Calculated properties

According to PET-MAD-S 1.6 (machine-learned potential), Ba$_{3}$Y (space group P4/mmm) has an E$_{f}$ of 0.2 eV atom⁻¹. At the DFT-PBEsol level, LaGaZn (space group C2/m) shows a speed of sound (longitudinal, polycrystalline) of 4.131 km s⁻¹, a polycrystalline transverse sound velocity of 2.473 km s⁻¹ and a θ$_{D}$ from elastic constants of 292.4 K. According to SCAN+rVV10, TiNiSi4 (space group P4/mmm) has a N(E) within ~0.2 eV of E$_{F}$ of 0.348 states/eV per atom. According to PET-OMat-S (machine-learned potential), Y$_{3}$Sc$_{2}$GaN$_{6}$ (space group P3m1) has a cell volume per atom of 13 Å3/atom. According to DFT-r2SCAN, α-Zn$_{2}$V$_{2}$O$_{7}$ (-1.5% [001] uniaxial strain) (remark: without LO-TO splitting) has a highest phonon wavenumber at q = 0 (without LO–TO splitting) of 981 cm⁻¹. According to DFT-PBEsol, LaYO3 (space group P21/m) has an ε$_{s}$ of 13. When LaYO3 (Pnma) is measured, the static permittivity is 29 (film, La2O3 and Y2O3 combined 1:1). According to DFT-PBEsol, NbRh2Zn (space group I4/mmm) has a bulk modulus K of 232 GPa. At the DFT-r2SCAN level, Ni$_{3}$In$_{2}$Bi (space group P6/mmm) (remark: without LO-TO splitting) shows a highest phonon wavenumber at q = 0 (without LO–TO splitting) of 228 cm⁻¹. According to DFT-r2SCAN, ZnGaAlS$_{4}$ (space group I-4) has a lattice parameter a of 5.310 Å, a c-axis lattice parameter of 10.39 Å, a density of 3.292 g cm⁻³ and an average distance from each atom to its closest neighbor of 2.278 Å. According to rVV10, Ta$_{2}$Mo$_{2}$S$_{7}$Se (space group P3m1) has a cell volume per atom of 20 Å3/atom. At the DFT-PBEsol level, ordered PbS$_{0.8}$Se$_{0.2}$ (space group I4/mmm) shows an E$_{f}$ of -0.6 eV atom⁻¹. According to DFT-PBEsol, AlVO$_{4}$ (space group F-43m) ((001)-plane biaxial strain: -2%) has a calculated minimum direct energy gap of 3.560 eV. According to r²SCAN+rVV10, tungstenite (WS$_{2}$) (space group P6$_{3}$/mmc) has a density of 7.575 g cm⁻³, an average distance from each atom to its closest neighbor of 2.407 Å, a lattice parameter a of 3.170 Å, a c-axis lattice parameter of 12.49 Å and an avg. NN distance at the S site (3 neighbors) of 2.407 Å. In the lab, WS2 (P63/mmc) shows a density of 7.5 g/cm³ (hexagonal, 298 K) and a = 3.154, c = 12.362 Å (tungstenite). At the DFT-r2SCAN level, HfNiCuIn (space group F-43m) shows an E$_{f}$ of -0.3 eV atom⁻¹. At the DFT-HSE06 level, BaBi2S6 (space group P-31m) shows a calculated bandgap of 0.9 eV. According to PET-OMat-S (machine-learned potential), SbTe$_{2}$ (space group C2/m) has a lowest optical phonon frequency at Γ (imaginary shown as negative) of 43.67 cm⁻¹. According to DFT-HSE06, Sr$_{2}$CN$_{2}$F$_{2}$ (space group P-3m1) (+1% strain along the [1-100] axis, no transverse cell relaxation) has a lowest optical phonon frequency at Γ (imaginary shown as negative) of 72.19 cm⁻¹. According to DFT-PBEsol, MoPt$_{3}$ (space group Pmmn) has a density of 18.91 g cm⁻³, an average distance from each atom to its closest neighbor of 2.718 Å, a lattice parameter a of 4.538 Å, a b of 5.464 Å, a c-axis lattice parameter of 4.826 Å and an avg. NN distance at the Pt site (12 neighbors) of 2.768 Å. At the rMS-RPBEl level, NbPd (space group Pmma) shows an E$_{f}$ of -0.3 eV atom⁻¹. At the BEEF-vdW level, BaPdH$_{2}$ (space group R-3m) shows a m$_{h}$* (harmonic average over directions) of 0.473 m₀, a Hill shear modulus of 7.51 GPa, an isotropic Young's modulus in the Voigt–Reuss–Hill (VRH) scheme of 20.63 GPa, an elastic stiffness constant C$_{11}$ of 51.63 GPa and an elastic stiffness constant C$_{12}$ of 21.46 GPa. At the optB86b-vdW level, Sc$_{3}$InS (space group Pm-3m) shows an E$_{f}$ of -1.0 eV atom⁻¹. According to vdW-DF3-opt1, ScZnCoGa (space group F-43m) (remark: without LO-TO splitting) has a highest phonon wavenumber at q = 0 (without LO–TO splitting) of 274 cm⁻¹. At the vdW-DF-C09 level, LaIrIn$_{3}$ (space group I4mm) shows a calculated bandgap of 0.0 eV. According to GFN1-xTB (tight binding), Ga$_{2}$AlBAs$_{4}$ (space group P-42m) (remark: without LO-TO splitting) has a highest phonon wavenumber at q = 0 (without LO–TO splitting) of 453 cm⁻¹. At the HISS level, ordered Mg$_{0.5}$Zn$_{0.5}$S (space group I-42d) (+3% [110] uniaxial strain) shows a lowest optical phonon frequency at Γ (imaginary shown as negative) of 110.2 cm⁻¹. According to DFT-HSE06, FePt2Ni (space group C2/m) has a total magnetic moment per atom of 1.3 μB per atom. According to HSE06+D3(BJ), BiSbTe$_{2}$S (space group P2/m) has a calculated bandgap of 0.3 eV. According to HISS, TiCuZn (space group P4mm) has a cell volume per atom of 14 Å3/atom. According to LAK, AuCu (space group P-6m2) has a calculated bandgap of 0.0 eV. According to PET-MAD-S 1.6+D3(BJ) (machine-learned potential), Li$_{2}$LaBiSe$_{2}$S$_{2}$ (space group P2/m) (remark: doubtful: the cell and its end members may not have kept one structure) has a ΔE$_{mix}$ vs. P2/m Li$_{2}$LaBiSe$_{4}$ and P2/m Li$_{2}$LaBiS$_{4}$ of 16.49 meV per atom. According to GW (G0W0 from r²SCAN), HgGaBr$_{4}$ (space group P-1) (pressure: 3 GPa) has a calculated bandgap of 4.1 eV. According to MS1, ZrTa$_{3}$O$_{6}$ (space group R-3) has a m$_{h}$* (harmonic average over directions) of 2.433 m₀.